Simulation summary

| formula | symmetry | method | result |
|---|---|---|---|
| triclinic CsGaTe2 | P-1 | GGA-PBEsol | calculated band gap 1.44 eV |
| orthorhombic SeTe3Zn4 | Pmm2 | Stillinger-Weber (force field) | lowest optical phonon at the zone centre (negative if imaginary) 62.86 cm⁻¹ |